Simulation summary

Mg3Se2Te6Zn5 (R3m, no. 160)
functional: DFT (LDA)
density: 5.032 g/cm³
mean distance to the nearest neighbour: 2.567 Å
lattice constant a: 4.244 Å
lattice constant c: 83.98 Å
mean distance from the Zn site to its 4 nearest neighbours: 2.571 Å

O4SiSn (C2, no. 5)
functional: DFT-PBE
density: 3.185 g/cm³
mean distance to the nearest neighbour: 1.765 Å
lattice constant a: 9.131 Å
lattice constant b: 5.260 Å
lattice constant c: 9.157 Å
β of the conventional cell: 91.70 °

HfNbO4 (P-4m2, no. 115)
functional: DFT-PBEsol
density: 8.778 g/cm³
mean distance to the nearest neighbour: 2.055 Å
lattice constant a: 3.548 Å
lattice constant c: 5.039 Å
mean distance from the Nb site to its 4 nearest neighbours: 2.041 Å

BiCa2NbO6 (P4/mmm, no. 123)
functional: DFT-PBE
density: 5.232 g/cm³
mean distance to the nearest neighbour: 2.229 Å
lattice constant a: 4.244 Å
lattice constant c: 8.424 Å
mean distance from the Ca site to its 12 nearest neighbours: 2.995 Å

CdI2-type PtSe2
functional: PBE+D3(BJ)
density: 9.893 g/cm³
mean distance to the nearest neighbour: 2.527 Å
lattice constant a: 3.773 Å
lattice constant c: 4.805 Å
mean distance from the Pt site to its 6 nearest neighbours: 2.527 Å
experiment: density = 9.53 g/cm³, a = 3.728, c = 5.081 Å (Cd(OH)2 type, 293 K, X-ray powder diffraction)

rock-salt NSc (Fm-3m, no. 225), biaxially strained by +3% in the (001) plane
functional: DFT-PBE
density: 4.085 g/cm³
mean distance to the nearest neighbour: 2.221 Å
shortest distance from N to its first shell of neighbours: 2.221 Å
longest distance from N to its first shell of neighbours: 2.323 Å
strain normal to the (001) plane: -1.531 %
experiment: unstrained NSc (NaCl type, Fm-3m): density = 4.34 g/cm³ (298 K)

MoP (P63/mmc, no. 194)
functional: DFT-PBE
density: 7.244 g/cm³
mean distance to the nearest neighbour: 2.464 Å
lattice constant a: 3.230 Å
lattice constant c: 6.440 Å
mean distance from the P site to its 6 nearest neighbours: 2.464 Å
experiment: MoP (P-6m2): density = 7.5 g/cm³

La2ScTl9 (P-3m1)
functional: DFT-PBEsol
density: 11.31 g/cm³
mean distance to the nearest neighbour: 3.273 Å
lattice constant a: 6.697 Å
lattice constant c: 8.172 Å
mean distance from the Tl site to its 12 nearest neighbours: 3.345 Å

SiC (P3m1)
functional: DFT-r2SCAN
density: 3.129 g/cm³
mean distance to the nearest neighbour: 1.826 Å
lattice constant a: 3.073 Å
lattice constant c: 10.41 Å
mean distance from the C site to its 4 nearest neighbours: 1.859 Å
experiment: SiC (4-layer polytype, P63mc): density = 3.2 g/cm³ (ceramic, sintered, mixed 4H/6H, powder with 1.69 wt% O)

α-Sn, -1.6% uniaxial deformation along [001]
functional: DFT-PBEsol
density: 5.711 g/cm³
mean distance to the nearest neighbour: 2.820 Å
shortest distance from Sn to its first shell of neighbours: 2.820 Å
longest distance from Sn to its first shell of neighbours: 2.820 Å
mean transverse strain: 0.561 %
experiment: unstrained Sn (α (gray tin, diamond cubic), Fd-3m): density = 5.77 g/cm³

MgCd2Ca2HgO6 (Cm)
functional: DFT-PBEsol
density: 5.731 g/cm³
mean distance to the nearest neighbour: 2.177 Å
lattice constant a: 11.70 Å
lattice constant b: 3.831 Å
lattice constant c: 8.091 Å
β of the conventional cell: 90.68 °

ZrRuCoSi2 (I-4m2)
functional: DFT-PBE
density: 6.955 g/cm³
mean distance to the nearest neighbour: 2.445 Å
lattice constant a: 3.901 Å
lattice constant c: 9.644 Å
mean distance from the Co site to its 4 nearest neighbours: 2.307 Å